Simulation summary

| compound | symmetry | case | theory | defect formation energy [eV] |
|---|---|---|---|---|
| B₆RuTb₂ | Pbam, No. 55 | point defect V_B (q = 0), B-rich environment, lattice site 4h, frac. coords 0.11 0.97 0.5 | DFT (r2SCAN) | 2.49 |
| Ba3W2O9 | R-3m | neutral W vacancy, W-rich | DFT (r2SCAN) | 12.12 |